RPBE on r2SCAN+rVV10 geometries run on shorted metal-ferroelectric-metal structure of Pca2_1 Hf₀.₅Zr₀.₅O₂(001) with W(110) as top and bottom electrodes, 8 cation planes thick, ordered alloy, bcc W strained to fit the film, abrupt single-domain model, polarization counted from cubic fluorite, with V in place of all the outermost cations and 1/2 O added for each outermost cation at its top interface (remark: not checked against measurements; sensitive to spin) finished: difference between the polarities in the two interfaces' mean electron barrier (polarized up minus down) = 0.03 eV
r2SCAN+rVV10 run on w-AlN(0001) capacitor (Pt(111) electrodes, shorted, V = 0), 8 cation planes thick, fcc Pt strained to fit the film, abrupt single-domain model, with 2/3 N added for each outermost cation at its top interface (remark: not checked against measurements; an electrode reconstructed) finished: difference between the polarities in the two interfaces' mean electron barrier (polarized up minus down) = -0.24 eV, energy difference between the polarities (polarized up minus down) = -1.33 J/m², voltage on the top electrode that makes both polarities equally stable (to first order) = 0.50 V